Calculated properties

Crystal, Symmetry, Case, Theory, Result
tetragonal LuSi2NbO8, #82, "neutral vacant Nb site (Va_Nb), calculated in a cell of 48 atoms", DFT-PBEsol, total spin moment ms of the cell 5 Bohr magnetons; largest on-site spin moment 0.436 Bohr magnetons
pyrite-type PtP2, Pa-3, "neutral P vacancy, 24-atom cell", mBJ, calculated widest band gap in the vicinity of the Fermi level 0.200 eV; calculated E_gap (HOMO-LUMO) 0.200 eV